Crystal; Symmetry; Case; Theory; Remark; Result
B2 RuAl; Pm-3m; Mg on Ru's site; RPBE; not checked against measurements; "relaxation volume 6.2 Å³; slope of the formation energy with tensile biaxial strain in the (001) plane -80 meV/%; slope of the formation energy with tensile strain under uniaxial stress along [100] -27 meV/%"
reaction SiH2I2* → SiH2I* + I* on Si-terminated PtSi(011) (axes b < a < c) precovered with 3.8 CH2CHCH2 per nm²; -; A = 1.58 nm²; RPBE//rev-vdW-DF2; not checked against measurements; reaction energy (each species adsorbed separately) -0.68 eV
gaseous InH(OMe); -; name: hydrido(methoxo)indium; ωB97M-V//ωB97X-D3(BJ); -; "In 5p share of the orbital emptied by vertical ionization 32 %; In 5s share of the orbital emptied by vertical ionization 31 %; H 1s share of the orbital emptied by vertical ionization 16 %; O 2p share of the orbital emptied by vertical ionization 14 %; share of the orbital emptied by vertical ionization that lies outside the free atoms' occupied shells 7 %; root-mean-square radius of the orbital emptied by vertical ionization 1.9 Å"
(0001) face of β-Si3N4, starting from 6.0 F nm⁻² and 6.0 NH nm⁻², following replacement of 0.7 N nm⁻² at a ratio of 3 F per N; -; reaction N(surface) + 3/2 F2(g) → 3 F(surface) + 1/2 N2(g), cell area 1.50 nm²; RPBE//r²SCAN+rVV10; "not checked against measurements; a rebuilt layer, which a real surface needn't reach"; mean reaction energy (from zero up to this coverage) -9.40 eV